Simulation summary

We ran HSE06 on rhombohedral AuNSr<sub>2</sub> in R-3m, #166 and found that its computed direct band gap is 1.332 eV. We ran LDA on Rb2ZrClI3Br2 in Cm (+1% uniaxial strain along [001]) and found that its computed direct band gap is 1.740 eV. We ran r2SCAN+D4 on InSbTe3 in R3m (+4.5% shear strain between [1-100] and [0001]) (remark: doubtful: the gap is so narrow that the bands may be crossed or inverted) and found that its computed direct band gap is 0.789 eV. When tetragonal ordered Cd<sub>0.5</sub>Hg<sub>0.5</sub>Te in P-4m2, #115 (under an applied pressure of 8 GPa) is calculated with r2SCANh, the computed direct band gap is 1.151 eV. We ran PBEsol on tetragonal InN<sub>4</sub>ScY<sub>2</sub> in P4mm, #99 and found that its computed direct band gap is 0.339 eV. We ran r2SCAN+D3(BJ) on monoclinic AsCoO<sub>4</sub> in C2/m, #12 (under an applied pressure of 2 GPa) and found that its computed direct band gap is 2.057 eV. We ran r2SCAN on monoclinic Hg<sub>2</sub>Se<sub>3</sub>TeZn<sub>2</sub> in Cm, #8 (-2.4% isotropic strain within the (001) plane) and found that its computed direct band gap is 0.194 eV. We ran PBEsol on NbIrPb in F-43m and found that its computed direct band gap is 1.147 eV.